Computed values

Within CCSD(T)//ωB97X-D3(BJ), dissociative electron attachment to gas-phase WF2(OH) yielding WF(OH)⁻ + F (remark: not checked against measurements; a ground state's spin is unsure) is found to have a thermochemical onset at 0 K of 4.43 eV.
the gas-phase electron-impact dissociative ionization SiH2FCl + e⁻ → H⁺ + SiHFCl + 2e⁻ was studied in r2SCAN-D4//ωB97X-D3(BJ) (remark: not checked against measurements), where its thermochemical onset at 0 K equals 17.38 eV.
Within B2GP-PLYP-D3(BJ)//ωB97X-D3(BJ), the gas-phase electron-impact dissociative ionization SeBr(NH2) + e⁻ → NH2⁺ + SeBr + 2e⁻ (remark: not checked against measurements) is found to have a thermochemical onset at 0 K of 13.56 eV.
the gas-phase electron-impact dissociative ionization Sb(OH)3 + e⁻ → OH⁺ + Sb(OH)2 + 2e⁻ was studied in ωB97M-V//ωB97X-D3(BJ) (remark: not checked against measurements), where its thermochemical onset at 0 K equals 16.79 eV.
Within r2SCAN-D4//ωB97X-D3(BJ), the gas-phase dissociative electron attachment e⁻ + HfCl3(Me-amd) → HfCl3⁻ + Me-amd (Me-amd: N,N'-dimethylacetamidinato) (remark: not checked against measurements) is found to have a thermochemical onset at 0 K of 3.84 eV.
Within ωB97M-V//ωB97X-D3(BJ), the gas-phase dissociative ionization e⁻ + GaEt2Cl → GaEtCl⁺ + C2H5 + 2 e⁻ (remark: not checked against measurements) is found to have a thermochemical onset at 0 K of 9.79 eV.
the gas-phase electron-impact dissociative ionization WCl(NH2) + e⁻ → Cl⁺ + W(NH2) + 2e⁻ was studied in r2SCAN-D4//ωB97X-D3(BJ) (remark: not checked against measurements; a ground state's spin is unsure), where its thermochemical onset at 0 K equals 18.04 eV.
Within ωB97M-V//ωB97X-D3(BJ), the gas-phase dissociative ionization e⁻ + GaBr3(NHMe2) → GaBr2(NHMe2) + Br⁺ + 2 e⁻ (remark: not checked against measurements) is found to have a thermochemical onset at 0 K of 15.52 eV.
the gas-phase dissociative electron attachment e⁻ + CoCp(CO)(N2) → Co(CO)(N2) + Cp⁻ was studied in PBE0-D3(BJ)//ωB97X-D3(BJ) (remark: not checked against measurements; a ground state's spin is unsure), where its thermochemical onset at 0 K equals 1.21 eV.
the gas-phase electron-impact dissociative ionization As(SH) + e⁻ → SH⁺ + As + 2e⁻ was studied in PBE0-D3(BJ)//ωB97X-D3(BJ) (remark: not checked against measurements), where its thermochemical onset at 0 K equals 12.94 eV.
Within ωB97M-V//ωB97X-D3(BJ), the gas-phase dissociative ionization e⁻ + BaH → Ba + H⁺ + 2 e⁻ (remark: not checked against measurements) is found to have a thermochemical onset at 0 K of 15.44 eV.
the gas-phase dissociative electron attachment e⁻ + RhCp(chd) → RhCp⁻ + chd (chd: 1,3-cyclohexadiene) was studied in ωB97M-V//ωB97X-D3(BJ) (remark: not checked against measurements), where its thermochemical onset at 0 K equals 2.61 eV.
the gas-phase ion-pair formation e⁻ + TeOCl → TeCl⁺ + O⁻ + e⁻ was studied in r2SCAN-D4//ωB97X-D3(BJ) (remark: not checked against measurements), where its thermochemical onset at 0 K equals 11.15 eV.
the gas-phase dissociative ionization e⁻ + V(O)Me → VMe + O⁺ + 2 e⁻ was studied in B2GP-PLYP-D3(BJ)//ωB97X-D3(BJ) (remark: not checked against measurements), where its thermochemical onset at 0 K equals 20.24 eV.
Within B2GP-PLYP-D3(BJ)//ωB97X-D3(BJ), the gas-phase dissociative ionization e⁻ + BMe(OH2) → B(OH2)⁺ + CH3 + 2 e⁻ (remark: not checked against measurements) is found to have a thermochemical onset at 0 K of 10.12 eV.
electron-impact dissociative attachment of MoOFCl gas forming MoFCl and O⁻ was studied in B2GP-PLYP-D3(BJ)//ωB97X-D3(BJ) (remark: not checked against measurements), where its thermochemical onset at 0 K equals 5.56 eV.
the polar dissociation of an isolated C2F5CH=CH2 molecule to CH2CHCF2CF2⁺ and F⁻ by electron impact (parent molecule: 3,3,4,4,4-pentafluoro-1-butene) was studied in ωB97M-V//ωB97X-D3(BJ) (remark: not checked against measurements), where its thermochemical onset at 0 K equals 10.31 eV.
Within PBE0-D3(BJ)//ωB97X-D3(BJ), the gas-phase dissociative ionization e⁻ + Ru(cod)(CO)3 → Ru(CO)3 + cod⁺ + 2 e⁻ (cod: 1,5-cyclooctadiene) (remark: not checked against measurements) is found to have a thermochemical onset at 0 K of 10.83 eV.
the gas-phase ion-pair formation e⁻ + InMeF2 → InF2⁻ + CH3⁺ + e⁻ was studied in CCSD(T)//ωB97X-D3(BJ) (remark: not checked against measurements), where its thermochemical onset at 0 K equals 9.34 eV.
Within B2GP-PLYP-D3(BJ)//ωB97X-D3(BJ), the gas-phase ion-pair formation e⁻ + Sn(NEtMe)3 → Sn(NEtMe)2⁻ + NEtMe⁺ (rearranged) + e⁻ (remark: not checked against measurements) is found to have a thermochemical onset at 0 K of 5.52 eV.
dissociative electron attachment to gas-phase CoOCl2 yielding CoOCl⁻ + Cl was studied in B2GP-PLYP-D3(BJ)//ωB97X-D3(BJ) (remark: not checked against measurements), where its thermochemical onset at 0 K equals -1.73 eV.
the gas-phase ion-pair formation e⁻ + AlH(OSiMe3) → AlH⁺ + OSiMe3⁻ + e⁻ was studied in PBE0-D3(BJ)//ωB97X-D3(BJ) (remark: not checked against measurements), where its thermochemical onset at 0 K equals 9.64 eV.
Within CCSD(T)//ωB97X-D3(BJ), the gas-phase dissociative electron attachment e⁻ + SnCl(OEt) → SnCl⁻ + OEt (remark: not checked against measurements; a structure keeps a stray imaginary mode) is found to have a thermochemical onset at 0 K of 2.18 eV.
the gas-phase dissociative electron attachment e⁻ + GeH3(NCO) → GeH3⁻ + NCO was studied in ωB97M-V//ωB97X-D3(BJ) (remark: not checked against measurements), where its thermochemical onset at 0 K equals 2.50 eV.